transition-state theory on r2SCAN+rVV10 predicts that one NH3 molecule in low-density amorphous SiO<sub>2</sub> network (diffusion bottleneck of a single cell, in an Si9O9 ring, centered 2.8 Å from the closest atom of the guest-free glass, closest contact d(H–O) = 2.33 Å) (remark: not checked against measurements; the glass is a bond-switching model; one of the path's saddles is unconfirmed, so the barrier may be too low; a lower path may be missing; the top is approximate, as no saddle converged; uncertain by an order of magnitude or more; a real film may be far more permeable) has a decadic logarithm of the gas permeability coefficient in mol·m⁻¹·s⁻¹·Pa⁻¹ for that cell at infinite dilution and 200 °C of -12.8, a decadic logarithm of the gas permeability coefficient in mol·m⁻¹·s⁻¹·Pa⁻¹ for that cell at infinite dilution and 400 °C of -13.2 and a decadic logarithm of the gas permeability coefficient in mol·m⁻¹·s⁻¹·Pa⁻¹ for that cell at infinite dilution and 900 °C of -13.4.